With rev-vdW-DF2//r2SCAN+rVV10, we obtain for the reaction O-H* + MoCp2H2 → O-MoH2(C5H5)* + CpH (MoCp2H2 = bis(cyclopentadienyl)dihydridomolybdenum) at a full inhibitor layer of acetylacetone (enol) (bound by Hacac + OH* → C5H7O2* + H2O; 3.6 per nm²) on amorphous Al₂O₃ surface with an OH density of 7.2 nm⁻² (surface cell area 1.11 nm²) (remark: not checked against measurements; from a constrained structure, not a true saddle; one patch of a glass that a learned potential made; the slab has a lower form) a transition-state level, with the zero of energy at the separated reactants of 4.43 eV, an energy barrier with respect to the adsorbed state of 5.00 eV and an inhibitor-induced shift in transition-state energy (inhibited minus uninhibited surface, each at its best site) of 3.79 eV.
Calculations on the reaction Mo(NMe2)4 → Mo(NMe2)3* + NMe2* (Mo(NMe2)4 = tetrakis(dimethylamido)molybdenum) at a full inhibitor layer of acetic acid (bound by AcOH → C2H3O* + O* + ½ H2; 3.9 per nm²) on Mo(110) (clean surface) (surface cell area 1.54 nm²) with rev-vdW-DF2//r2SCAN+rVV10 (remark: not checked against measurements; the inhibitors move aside, over an unknown barrier; the top may be a constrained point on the way into the layer) yield a transition-state level, with the zero of energy at the separated reactants of 0.68 eV and an inhibitor-induced shift in transition-state energy (inhibited minus uninhibited surface, each at its best site) of 4.53 eV.
Calculations on the reaction B-C + H2O → B-OH + H-C of one molecule with one B-C bond in Si₂₈B₂₄N₅₄C₈H₁₀ model of amorphous SiBCN with 8 at.% hydrogen (at a representative 1.6 Å B–C bond, with the attacked B coordinated by 2 N and 1 C, and the leaving C by 4 B at 108°, 118° and 119° to that bond) with r2SCAN on r2SCAN+rVV10 geometries (remark: barely checked against measurements; the glass is a bond-switching model; this glass's gap and easiest reactions may be those of defects; probably about 0.2 eV too low, to judge by coupled cluster on molecules) yield a transition state energy ETS (referenced to the free gas and pristine glass) of 1.33 eV and an activation energy Ea from the lowest-energy pre-reaction state at the bond of 1.66 eV.
With HSE06-D3(BJ)//r2SCAN+rVV10, we obtain for the reaction MoCl5 → MoCl4* + Cl* at a full inhibitor layer of (dimethylamino)trimethylsilane (bound by SiMe3(NMe2) + H* → SiC3H9* + C2H7N; 2.5 per nm²) on amorphous HfO₂ surface with an OH density of 6.7 nm⁻² (surface cell area 1.19 nm²) (remark: not checked against measurements; one patch of a glass that a learned potential made) a transition-state level, with the zero of energy at the separated reactants of 0.08 eV, an energy barrier with respect to the adsorbed state of 1.02 eV, an inhibitor-induced shift in transition-state energy (inhibited minus uninhibited surface, each at its best site) of 2.98 eV and a reaction energy to the adsorbed products, relative to the separated reactants of -0.11 eV.
With HSE06-D3(BJ)//r2SCAN+rVV10, we obtain for the reaction O-H* + Ru(tmm)(CO)3 → O-Ru(CO)3(tmm·H)* (Ru(tmm)(CO)3 = tricarbonyl(trimethylenemethane)ruthenium) at a full inhibitor layer of butanethiol (bound by BuSH + OH* → C4H9S* + H2O; 3.0 per nm²), less one molecule per cell, on hydroxylated monoclinic ZrO2(-111), with 4.5 bridging OH per nm² (1.33 nm² cell) (remark: not checked against measurements; an unconfirmed saddle) a transition-state level, with the zero of energy at the separated reactants of 0.59 eV, an energy barrier with respect to the adsorbed state of 1.64 eV and an inhibitor-induced shift in transition-state energy (inhibited minus uninhibited surface, each at its best site) of 0.41 eV.
With r2SCAN+rVV10, we obtain for the reaction Ru(C6H6)(chd) → Ru(chd)* + C6H6* (Ru(C6H6)(chd) = (benzene)(1,3-cyclohexadiene)ruthenium) at a full inhibitor layer of butanethiol (bound by BuSH → C4H9S* + ½ H2; 5.7 per nm²), less one molecule per cell, on Ru(0001) (clean surface) (surface cell area 1.57 nm²) (remark: not checked against measurements; a structure isn't fully relaxed; from a constrained structure, not a true saddle; the true top may be higher) a transition-state level, with the zero of energy at the separated reactants of 1.36 eV, an energy barrier with respect to the adsorbed state of 2.01 eV and an inhibitor-induced shift in transition-state energy (inhibited minus uninhibited surface, each at its best site) of 4.45 eV.
Calculations on the reaction O-H* + MoO2Cl2 → O-MoO2Cl* + HCl at a full inhibitor layer of butanethiol (bound by BuSH + OH* → C4H9S* + H2O; 3.1 per nm²), less one molecule per cell, on amorphous Ta2O5 with 4.7 OH per nm² (1.27 nm² cell) with rev-vdW-DF2//r2SCAN+rVV10 (remark: not checked against measurements; an unconfirmed saddle; one patch of a glass that a learned potential made; the slab has a lower form) yield a transition-state level, with the zero of energy at the separated reactants of -0.21 eV, an energy barrier with respect to the adsorbed state of 0.52 eV and an inhibitor-induced shift in transition-state energy (inhibited minus uninhibited surface, each at its best site) of 0.93 eV.
Calculations on the reaction Ru(EtCp)* + H2 → RuH(EtCp)* + H* (with that H on an atom that held the fragment) on amorphous Si3N4 with 4.3 NH2 and 4.3 NH per nm², carrying the product of N-H* + Ru(EtCp)2 → N-Ru(EtCp)* + EtCpH (surface cell area 1.16 nm²) with rev-vdW-DF2//r2SCAN+rVV10 (remark: not checked against measurements; its edge-sharing tetrahedra may be unusually reactive; one patch of a glass that a learned potential made; the precursor's own reaction is doubtful; the reference surface relaxed to a lower form; the slab has a lower form) yield a transition-state level, with the zero of energy at the separated reactants of 0.34 eV and a reaction energy to the adsorbed products, relative to the separated reactants of -0.38 eV.
Calculations on the reaction HfCp(NMe2)3 → C11H22HfN3* + H* (by C-H scission; HfCp(NMe2)3 = (cyclopentadienyl)tris(dimethylamido)hafnium) at a full inhibitor layer of ethanethiol (bound by EtSH → C2H5S* + ½ H2; 6.1 per nm²), less one molecule per cell, on bare Cu(111) (1.48 nm² cell) with rev-vdW-DF2//r2SCAN+rVV10 (remark: not checked against measurements; the inhibitors move aside, over an unknown barrier) yield a transition-state level, with the zero of energy at the separated reactants of 1.11 eV, an energy barrier with respect to the adsorbed state of 1.69 eV and an inhibitor-induced shift in transition-state energy (inhibited minus uninhibited surface, each at its best site) of 1.45 eV.
Calculations on the reaction [C2H6N]* + Ru(EtCp)(dmpd) → dmpd* + [C2H6N]Ru(EtCp)* (Ru(EtCp)(dmpd) = (2,4-dimethylpentadienyl)(ethylcyclopentadienyl)ruthenium) at a full inhibitor layer of bis(dimethylamino)dimethylsilane (bound by SiMe2(NMe2)2 → SiC4H12N* + C2H6N*; 1.1 per nm²), less one molecule per cell, on TiN(100) (clean surface) (surface cell area 1.78 nm²) with rev-vdW-DF2//r2SCAN+rVV10 (remark: not checked against measurements; a structure isn't fully relaxed; from a constrained structure, not a true saddle; its electronic state is in doubt) yield a transition-state level, with the zero of energy at the separated reactants of 2.98 eV and an energy barrier with respect to the adsorbed state of 3.97 eV.
With r2SCAN+rVV10, we obtain for the reaction O-H* + Hf(NEtMe)4 → O-Hf(NEtMe)3* + HNEtMe (Hf(NEtMe)4 = tetrakis(ethylmethylamido)hafnium) at a full inhibitor layer of butylphosphonic acid (bound by BuPO3H2 + OH* → PC4H10O3* + H2O; 3.4 per nm²), less one molecule per cell, on amorphous SiO₂ surface with an OH density of 4.1 nm⁻² (surface cell area 1.45 nm²) (remark: not checked against measurements; an unconfirmed saddle; one patch of a glass that a learned potential made; the slab has a lower form) a transition-state level, with the zero of energy at the separated reactants of -0.80 eV and an energy barrier with respect to the adsorbed state of 0.82 eV.
Calculations on the reaction [C4H7O]* + Ru(EtCp)2 → EtCp* + [C4H7O]Ru(EtCp)* (Ru(EtCp)2 = bis(ethylcyclopentadienyl)ruthenium) at a full inhibitor layer of butanal (bound by butanal → C4H7O* + ½ H2; 4.0 per nm²) on W(110) (clean surface) (surface cell area 1.48 nm²) with optB88-vdW//r2SCAN+rVV10 (remark: not checked against measurements; from a constrained structure, not a true saddle) yield a transition-state level, with the zero of energy at the separated reactants of 4.86 eV and an energy barrier with respect to the adsorbed state of 5.75 eV.